Computed values

Compound & Symmetry & Case & Theory & Result \\
\hline
Au1 Li1 Pd6 & P4/mmm, no. 123 & - & PBEsol+DMFT & largest long-lived d-shell local moment in the paramagnetic state 0.121 Bohr magnetons; maximum short-time (τ = 0) d-shell moment 0.692 Bohr magnetons; QP mass enhancement 1.181 \\
Co2 Nb1 Ni1 Si5 & P3m1, no. 156 & +0.5% uniaxial strain along [1-100] & PBEsol+DMFT & largest long-lived d-shell local moment in the paramagnetic state 0.051 Bohr magnetons; maximum short-time (τ = 0) d-shell moment 1.723 Bohr magnetons; QP mass enhancement 1.093 \\
Pd1 Pt1 Ta6 & Pm$\bar{3}$, no. 200 & -0.8% uniaxial strain along [111] & PBEsol+DMFT & largest long-lived d-shell local moment in the paramagnetic state 0.025 Bohr magnetons; maximum short-time (τ = 0) d-shell moment 0.888 Bohr magnetons; QP mass enhancement 1.004 \\
Ba3 Fe2 O5 & Immm, no. 71 & - & PBEsol+DMFT & largest long-lived d-shell local moment in the paramagnetic state 3.804 Bohr magnetons; maximum short-time (τ = 0) d-shell moment 3.850 Bohr magnetons \\
Co5 Rh3 & Pmm2, no. 25 & - & PBEsol+DMFT & largest long-lived d-shell local moment in the paramagnetic state 0.933 Bohr magnetons; maximum short-time (τ = 0) d-shell moment 1.686 Bohr magnetons; QP mass enhancement 2.035 \\
Ni4B & R-3m & - & PBEsol+DMFT & largest long-lived d-shell local moment in the paramagnetic state 0.504 Bohr magnetons; maximum short-time (τ = 0) d-shell moment 1.039 Bohr magnetons; QP mass enhancement 2.166 \\
B2 Mn2 Sn1 & Cmmm, no. 65 & - & PBEsol+DMFT & largest long-lived d-shell local moment in the paramagnetic state 0.658 Bohr magnetons; maximum short-time (τ = 0) d-shell moment 1.996 Bohr magnetons; QP mass enhancement 1.793 \\
Ir2 Ru1 Zr1 & P4/mmm, no. 123 & - & PBEsol+DMFT & largest long-lived d-shell local moment in the paramagnetic state 0.203 Bohr magnetons; maximum short-time (τ = 0) d-shell moment 1.541 Bohr magnetons; QP mass enhancement 1.104 \\